DFT results

At the DFT (PBEsol) level, Ge5Si3Sn4 in Cm shows a mean density of states in a window of roughly ±0.4 eV centred on EF of 0.079 states/eV per atom and a mixing energy relative to SnSi2 and SnGe2 in the Cm structure of 7.588 meV/atom.